First-principles data

1. Li$_{2}$SrSiSe$_{4}$ (I-42m, no. 121): r2SCAN meta-GGA bulk modulus K 39 GPa
2. MoSn$_{2}$ (P6$_{2}$22, no. 180): r2SCAN meta-GGA bulk modulus K 126 GPa